Simulation summary

Calculations on Sc2Ir3Ga in P63/mmc with r2SCAN meta-GGA yield a magnetic moment per atom of 0.00 μB per atom.

Calculations on Hf2N2Te in I4/mmm with r2SCAN+rVV10 yield a magnetic moment per atom of 0.00 μB per atom.